Computed values

3C-SiC (space group F-43m) doped with 1.8×10²¹ cm⁻³ Al occupying 3.7% of the C sites, neutral dopants on a regular lattice, r2SCAN cell of the dopant-free crystal, SOC off | r²SCAN (remark: not checked against measurements) | band velocity relative to the undoped band's (corrected for the array's band folding, valence band, at the level that one hole per dopant would reach) 0.73 | spectral weight kept by the unfolded band (valence band, at the level that one hole per dopant would reach) 66 % | share of the band on Al (valence band, at the level that one hole per dopant would reach) 1.3 % | share of the band on the replaced atom before doping (valence band, at the level that one hole per dopant would reach) 2.7 %
Mg-substituted wurtzite ZnO (33.3% cation-site substitution), (0001) growth plane, +1% biaxial strain, disorder represented by a single quasi-random Zn₃₂Mg₁₆O₄₈ supercell | r2SCAN+rVV10 (remark: not checked against measurements) | longitudinal sound speed along c at open circuit 6.62 km/s
tetragonal MoSi₂ (I4/mmm), indium on the silicon sublattice at the (110) stacking fault, displacement vector 1/4[1-11] | RPBE on r2SCAN geometries (remark: not checked against measurements) | segregation energy (on the site nearest the fault plane, negative if bound) 0.004 eV | segregation energy (on the lowest site near the fault, negative if bound) -0.045 eV
monoclinic ordered Hf₀.₅Zr₀.₅O₂ (Pc), F–vacancy defect pair (F_{O}–V_{O}), polar orthorhombic phase, Hf and Zr in alternate (001) planes, charge -3, on the O site with 2 Hf at 2.04 to 2.13 Å and 1 Zr at 2.17 Å and the O site with 2 Zr at 2.04 to 2.16 Å and 1 Hf at 2.13 Å, atom: O with 2 Hf at 2.06 to 2.17 Å and 2 Zr at 2.16 to 2.77 Å, 5.4 Å from the defect | r²SCAN | Bader charge of O (ground state) -1.34 e | change in the Bader charge of O (from the perfect crystal) 0.00 e
gaseous LaCp2(NHMe) | PBE0-D3(BJ) | shortest La-C distance (centre to ligand) 2.797 Å | longest La-C distance (centre to ligand) 2.826 Å | La-N distance (centre to ligand) 2.260 Å | intrinsic atomic orbital charge on the central La 1.15 e | Bader charge on the central La 1.93 e
O on C's site in a stack of amorphous HfO2 between Ti3AlC(001) electrodes, 2.0 Å inside the electrode from interface 1, at a site bonded to 6 Ti, 7.2×10¹³ per cm² | HSE06 (remark: one site in one model; run without spin; only its sign was checked against measurements) | shift of the electron barrier (positive if the effective work function rises) -0.01 eV
silicon nitride cluster model Si(NHSiH₃)₂F-NHSiH₃ in the second intermediate state of its Si–N bond-breaking reaction with aqueous H₂F₃⁻, 3 further explicit waters, etchant at 1 mol/L, associative path; at this point: adduct | ωB97M-V/SMD//B3LYP-D4 | Si-N Wiberg bond order (bond to the leaving group) 0.76 | intrinsic atomic orbital charge on the central Si 1.83 e | intrinsic atomic orbital charge on the leaving N -1.17 e
amorphous SiO₂ with a surface OH concentration of 4.1 per nm², reaction O-SiH(NMe2)2* + H2O → O-SiH(NMe2)(OH)* + HNMe2 (co-reactant's ligand exchange; following O-H* + SiH(NMe2)3 → O-SiH(NMe2)2* + HNMe2; the grafted Si is bonded to one O of the surface), lateral cell area of 1.45 nm² | RPBE//r2SCAN+rVV10 (remark: r2SCAN+rVV10 missed its lab check on barriers; a higher saddle may lie on the way; one patch of a glass that a learned potential made) | activation barrier (from the adsorbed state) 0.33 eV | transition-state energy (relative to the separated reactants) 0.23 eV | overall barrier (largest rise from any state to a later one, desorption included) 0.45 eV